DFT results

Mg4Si3GeN8 (space group P1) was studied in PBE+D3 (remark: doubtful: it includes the strain energy of another functional's geometry), where its energy of mixing from MgGeN2 and MgSiN2 in the Pna21 structure equals 5.164 meV/atom.